When the (001) surface of CoNi in Pnma (9.9 Å film) is calculated with PBEsol, the total magnetic moment per atom is 1.21 Bohr magnetons per atom.
We ran r2SCAN on a (11-20) slab of trigonal AgMnSe2 in P-3m1, no. 164 (7.5 Å film) and found that its total magnetic moment per atom is 1.00 Bohr magnetons per atom.
When monoclinic Mg2NiBr6 in C2/m, no. 12 is calculated with r2SCAN+rVV10, the total magnetic moment per atom is 0.22 Bohr magnetons per atom.
When a (1 1 0) slab of tetragonal Zr4CoAg in P4/mmm, no. 123 (9.0 Å film) is calculated with HSE12s (remark: doubtful: the cells may be in different spin or electronic states, so their differences needn't come from the stated change), the total magnetic moment per atom is 0.20 Bohr magnetons per atom.
We ran PBEsol on a (0 0 1) slab of tetragonal CaMn4Ge6 in I-42m, no. 121 (13.1 Å film) and found that its total magnetic moment per atom is 0.66 Bohr magnetons per atom.
We ran MS-B86bl on a (0 0 1) slab of K2NiF4-type potassium tetrafluorocobaltate(II) (13.0 Å film) and found that its total magnetic moment per atom is 0.43 Bohr magnetons per atom.
We ran HSE06 on a (1 1 0) slab of tetragonal Rh3CoGa4 in P4/mmm, no. 123 (10.5 Å film) and found that its total magnetic moment per atom is 0.15 Bohr magnetons per atom.
When the (11-20) surface of Fe3Co2Ni2 in R3m (6.2 Å film) is calculated with LDA, the total magnetic moment per atom is 1.87 Bohr magnetons per atom.
We ran r2SCAN on monoclinic Sc2V2AsP3O16 in Cm, no. 8 and found that its total magnetic moment per atom is 0.17 Bohr magnetons per atom.
We ran r2SCAN on monoclinic Hf2FeCo6 in C2/m, no. 12 and found that its total magnetic moment per atom is 1.20 Bohr magnetons per atom.
We ran HISS on perovskite scandium chromite (remark: not the ground state) and found that its total magnetic moment per atom is 0.60 Bohr magnetons per atom.
We ran LDA on a (1 0 1) slab of tetragonal U2BiN2 in I4/mmm, no. 139 (11.0 Å film) and found that its total magnetic moment per atom is 0.62 Bohr magnetons per atom.
We ran r2SCAN on the (100) surface of Co3Si in Cmcm (9.3 Å film) and found that its total magnetic moment per atom is 1.01 Bohr magnetons per atom.
We ran PBEsol on a (1 0 0) slab of tetragonal Pt2NiZn in I4/mmm, no. 139 (7.8 Å film) and found that its total magnetic moment per atom is 0.22 Bohr magnetons per atom.
When Fe5Co6In in C2/m is calculated with r2SCAN, the total magnetic moment per atom is 2.08 Bohr magnetons per atom.
We ran LDA on cubic CrPd3 in Pm-3m, no. 221 and found that its total magnetic moment per atom is 0.61 Bohr magnetons per atom.
When the (110) surface of Fe2NiP in I-4 (12.5 Å film) is calculated with LDA, the total magnetic moment per atom is 1.04 Bohr magnetons per atom.
We ran HSE06 on a (11-20) slab of rhombohedral NiAgCu2 in R-3m, no. 166 (7.9 Å film) and found that its total magnetic moment per atom is 0.23 Bohr magnetons per atom.
When cubic V4Co3Ru in Im-3m, no. 229 is calculated with HSEsol, the total magnetic moment per atom is 0.87 Bohr magnetons per atom.
When a (1 0 0) slab of tetragonal MgMnCu2S4 in I-42m, no. 121 (10.6 Å film) is calculated with r2SCAN+rVV10, the total magnetic moment per atom is 0.50 Bohr magnetons per atom.
When a (1 1 0) slab of cubic GdHg in Pm-3m, no. 221 (15.7 Å film) is calculated with PBEsol, the total magnetic moment per atom is 3.70 Bohr magnetons per atom.
We ran r2SCAN on a (10-10) slab of rhombohedral PdNiF6 in R-3, no. 148 (5.7 Å film) and found that its total magnetic moment per atom is 0.15 Bohr magnetons per atom.
When tetragonal YbFe4Ge2 in P4_2/mnm, no. 136 is calculated with PBEsol, the total magnetic moment per atom is 0.62 Bohr magnetons per atom.
We ran WC on a (1 1 0) slab of C1b MnRhSb (8.5 Å film) and found that its total magnetic moment per atom is 1.30 Bohr magnetons per atom.